Simulation summary

Q: What does r²SCAN+rVV10 give for hexagonal Rb6HgS4 (P63mc, no. 186)?
A: The average partial charge on rubidium by Bader partitioning is 0.78 e, the average partial charge on mercury by Bader partitioning is 0.42 e and the average partial charge on sulfur by Bader partitioning is -1.27 e.

Task: estimate the DFT (r2SCAN) result for orthorhombic SrAu2Zn (Pnma, no. 62).
Answer: average partial charge on strontium by Bader partitioning 1.42 e, average partial charge on gold by Bader partitioning -0.86 e and average partial charge on zinc by Bader partitioning 0.31 e

Q: What does DFT (r2SCAN) give for orthorhombic CaSnGe (Cmcm, no. 63)?
A: The average partial charge on calcium by Bader partitioning is 1.37 e, the average partial charge on tin by Bader partitioning is -0.38 e and the average partial charge on germanium by Bader partitioning is -0.99 e.

Q: What does r²SCAN+rVV10 give for Ba3Br5Cl (C2/c)?
A: The average partial charge on barium by Bader partitioning is 1.59 e, the average partial charge on bromine by Bader partitioning is -0.79 e and the average partial charge on chlorine by Bader partitioning is -0.83 e.

Task: estimate the DFT (r2SCAN) result for monoclinic KNaZnH4 (P21/m, no. 11).
Answer: average partial charge on potassium by Bader partitioning 0.82 e, average partial charge on sodium by Bader partitioning 0.86 e, average partial charge on zinc by Bader partitioning 0.54 e and average partial charge on hydrogen by Bader partitioning -0.56 e

Task: estimate the DFT (r2SCAN) result for tetragonal LaY2MgO (P4/mmm, no. 123).
Answer: average partial charge on lanthanum by Bader partitioning 0.62 e, average partial charge on yttrium by Bader partitioning 0.82 e, average partial charge on magnesium by Bader partitioning -0.68 e and average partial charge on oxygen by Bader partitioning -1.57 e

Q: What does DFT (r2SCAN) give for orthorhombic Sr2Ca5Sn3N2 (Cmmm, no. 65)?
A: The average partial charge on strontium by Bader partitioning is 1.30 e, the average partial charge on calcium by Bader partitioning is 1.36 e, the average partial charge on tin by Bader partitioning is -1.76 e and the average partial charge on nitrogen by Bader partitioning is -2.07 e.

Q: What does DFT (r2SCAN) give for Ac2Ir5B4 (Fmmm)?
A: The average partial charge on actinium by Bader partitioning is 1.73 e, the average partial charge on iridium by Bader partitioning is -0.67 e and the average partial charge on boron by Bader partitioning is -0.03 e.